compound	symmetry	theory	remark	energy of mixing ΔE_mix (reference states: Cs5AgO2Te and Rb5AgO2Te, both in space group P4/mmm) [meV/atom]
Cs4RbAgO2Te	P4/mmm, No. 123	AM05	doubtful: it includes the strain energy of another functional's geometry	5.944